First-principles data

| crystal | symmetry | theory | result |
|---|---|---|---|
| Y2Ag6Al | P-3m1 | DFT-r2SCAN | product of resistivity and electron mean free path along the least favourable axis 19.8 ×10⁻¹⁶ Ω m² |
| niobium(IV) sulfide | R-3m | r²SCAN+rVV10 | product of resistivity and electron mean free path along the least favourable axis 120 ×10⁻¹⁶ Ω m² |
| Ni4ZnGa | C2/m | DFT-r2SCAN | product of resistivity and electron mean free path along the least favourable axis 9.54 ×10⁻¹⁶ Ω m² |
| Ca6Al2N | I4/mmm | DFT-r2SCAN | product of resistivity and electron mean free path along the least favourable axis 24.8 ×10⁻¹⁶ Ω m²; current spin polarisation P -36 % |
| FePS | Pmn2_1 | DFT-r2SCAN | product of resistivity and electron mean free path along the least favourable axis 247 ×10⁻¹⁶ Ω m² |
| Y3Ir2PdIn3 | P-62m | DFT-r2SCAN | product of resistivity and electron mean free path along the least favourable axis 25.6 ×10⁻¹⁶ Ω m² |
| Pd7AuSe2 | I4/mmm | DFT-r2SCAN | product of resistivity and electron mean free path along the least favourable axis 14.0 ×10⁻¹⁶ Ω m² |
| Nb2P | Pnma | DFT-r2SCAN | product of resistivity and electron mean free path along the least favourable axis 15.7 ×10⁻¹⁶ Ω m² |
| U2NpZrN4 | P2/m | DFT-r2SCAN | product of resistivity and electron mean free path along the least favourable axis 36.4 ×10⁻¹⁶ Ω m² |
| ScAgGaSn | Pmmm | DFT-r2SCAN | product of resistivity and electron mean free path along the least favourable axis 14.7 ×10⁻¹⁶ Ω m² |
| Sc6Pt5Ga | P2/m | DFT-r2SCAN | product of resistivity and electron mean free path along the least favourable axis 14.4 ×10⁻¹⁶ Ω m² |
| CaRu2Ga3 | P6/mmm | DFT-r2SCAN | product of resistivity and electron mean free path along the least favourable axis 38.2 ×10⁻¹⁶ Ω m² |